DFT results

- SnAl₃Ga₂Ba₅ in P6̄m2, Tl_Ga, 1/6 substitution: r²SCAN density of states within about 0.4 eV of the Fermi energy 0.416 states/eV per atom
- Chevrel-phase Mo₆YSe₈, Br_Se (next to 3 Mo and 1 Y), 1/16 substitution: vdW-DF3-opt2 density of states within about 0.4 eV of the Fermi energy 0.277 states/eV per atom